{"compound": "cubic Fe2Co6H", "space_group": "Fm-3m, cubic", "method": "r²SCAN", "misfit strain for the best simple symmetry-preserving match to hexagonal BN(0001) [%]": 0.70}